Simulation summary

a free-standing (001) film of 4 cation layers cut from monoclinic (P21/c) Hf0.5Zr0.5O2, Hf and Zr in alternate planes, with 2 × (O replaced by 2 F) on each face per 27 Å² cell | r²SCAN+rVV10 (remark: not checked against measurements) | mean bond length of F bound to 1 cation (at the face with the higher vacuum level) 1.89 Å | mean Bader charge of F bound to 1 cation (at the face with the higher vacuum level) -0.66 e | ⟨dM–F⟩ for μ_2-F at the higher-E_vac surface 2.08 Å | average net Bader charge of F with 2 cation neighbors at the face with the higher E_vac -0.74 e | ⟨dM–O⟩ for μ_3-O at the higher-E_vac surface 2.09 Å | average net Bader charge of O with 3 cation neighbors at the face with the higher E_vac -1.30 e
unsupported 8-cation-layer HfO2 (110) slab cleaved from the monoclinic P21/c phase, 3 HF adsorbed on each surface per 38 Å² cell | r²SCAN+rVV10 (remark: not checked against measurements) | mean F–cation distance for F atoms bonded to 1 cation at the surface 1.98 Å | avg. Bader charge of surface F (1-fold cation-coordinated) -0.73 e | average bond length of 2-fold coordinated surface F 2.14 Å | mean net Bader charge of surface F coordinated to 2 metal atoms -0.77 e | average bond length of 3-fold coordinated surface O 2.07 Å | mean net Bader charge of surface O coordinated to 3 metal atoms -1.29 e